We ran rev-vdW-DF2 on paraelectric SbSI [Pnma] (+1.2% uniaxial strain along [010]) (remark: doubtful) and found that its hole mass (harmonic mean over directions) is 0.550 m_e. We ran GGA-PBEsol on GeSi$_9$ [R3m, No. 160] and found that its energy of formation is 0.0 eV/atom.